r²SCAN molecular dynamics gives the recoil ejection of SiCl from the surface of Si(100)-(2×1), with one Cl on each dimer atom (kick 25° from the outward normal at a random open azimuth to the group SiCl as a whole, which has 3 Si-Si bonds to the surface and whose Si lies 1.94 Å below the highest atom, 1.18 nm² cell at 0 K, one trajectory after a recoil of 9.442 eV) a local moment μ(SiCl) (within atomic spheres, t = 145.93 fs) of 0.29 Bohr magnetons, a local moment μ(SiCl) (within atomic spheres, t = 179.79 fs) of 0.24 Bohr magnetons, a local moment μ(SiCl) (within atomic spheres, t = 214.77 fs) of 0.31 Bohr magnetons, a local moment μ(SiCl) (within atomic spheres, t = 253.08 fs) of 0.27 Bohr magnetons and a local moment μ(SiCl) (within atomic spheres, t = 292.35 fs) of 0.30 Bohr magnetons.